DFT results

2H-WTe2 (P63/mmc), on the lattice of ReTe2
functional: rev-vdW-DF2
computed VBM–CBM gap: 0.24 eV
experiment: WTe2 (1T', 6-layer polytype): band gap 0.06 eV (quantum spin Hall monolayer on bilayer graphene/6H-SiC, ARPES)

μ-phase Ni7Ta6
functional: EAM (force field)
compression modulus: 163 GPa

trigonal PdCoIr2Si2 (P3m1)
functional: HISS
net spin moment: 0.33 Bohr magnetons per atom

monoclinic In3AsS3 (Cm), -0.75% biaxial strain parallel to (010)
functional: HSE06
longest As bond length in the first coordination shell: 2.622 Å
ε_⊥ (normal to the (010) plane): 0.281 %

Ba2Pd3P3 (Immm)
functional: vdW-DF3-opt1
density of states within about 0.4 eV of the Fermi energy: 0.379 states/eV per atom

Cd2Hg2ZnSe5 (I-4m2), +1% uniaxial strain along [001]
functional: PET-OMAD-S (machine-learned potential)
volume per atom: 27.2 Å³ per atom

rhombohedral Ga2MgSiO6 (R3)
functional: HSE06
computed minimum direct energy gap: 5.729 eV
median optical excitation energy: 13.51 eV

tetragonal MnZr2Mg2 (I4/mmm)
functional: vdW-DF
computed VBM–CBM gap: 0.00 eV

CsHgGaF6 (P312), +1.5% shear strain between [11-20] and [1-100]
functional: r2SCAN
m_e*: 0.79 mₑ

rhombohedral Sn3In3Au4Sb2 (R3m), -0.5% biaxial strain parallel to (0001)
functional: PET-OMAD-S (machine-learned potential)
E(ε) − E(0): 0.071 meV atom⁻¹
mean in-plane stress (negative in compression): -0.125 GPa

monoclinic Au7Al (P2/m)
functional: LDA
density of states within about 0.2 eV of the Fermi energy: 0.328 states/eV per atom

rhombohedral GdRbTe2 (R-3m)
functional: M05-2X
net spin moment: 1.75 Bohr magnetons per atom

tetragonal GaZn2AuSr (I4mm)
functional: r2SCAN
unit-cell parameter a: 4.407 Å
c-axis lattice parameter: 10.67 Å
ρ_calc: 7.774 g/cm3
mean NN distance: 2.720 Å

hexagonal Ga3RuY3Ge2 (P-62m)
functional: PBEsol
formation energy from the elements: -0.79 eV atom⁻¹

tetragonal HoSe (I4/mmm)
functional: PBEsol
c-axis lattice parameter: 5.730 Å
ρ_calc: 8.518 g/cm3
mean NN distance: 2.865 Å

monoclinic Sr4Ba2N3H3 (C2/m)
functional: r2SCAN+rVV10
remark: doubtful
hole eff. mass (directional harmonic avg.): 1.792 mₑ

trigonal Sn7In2 (P-31m), +1% biaxial strain parallel to (0001)
functional: PET-OMAD-S (machine-learned potential)
volume per atom: 26.4 Å³ per atom

rhombohedral CuK5P2 (R-3m)
functional: PBEsol
min. optical phonon freq. at Γ (imag. as negative): 55.26 cm^-1

InGa3Sb2As2 (P3m1)
functional: PBEsol
volume per atom: 27.0 Å³ per atom

Ca2CdO3 (Immm)
functional: r2SCAN
volume per atom: 13.6 Å³ per atom

orthorhombic CN2OSe2 (P212121), external pressure of 4 GPa
functional: rev-vdW-DF2
remark: doubtful: the cell isn't fully relaxed
computed VBM–CBM gap: 0.46 eV

monoclinic B6P5Sb (Cm)
functional: PBEsol
computed minimum direct energy gap: 0.632 eV

monoclinic ZnCdCs4Ge2 (C2/m), +3% biaxial strain parallel to (001)
functional: r2SCAN
longest Ge bond length in the first coordination shell: 2.599 Å
ε_⊥ (normal to the (001) plane): -2.941 %

Hg4PbTe5 (R-3m)
functional: PET-OMat-S (machine-learned potential)
remark: without LO-TO splitting
ω_max(Γ): 98 cm^-1